Computed values

CuCs2Cl3F (Immm, #71); HSE06; calculated band-gap energy 2.93 eV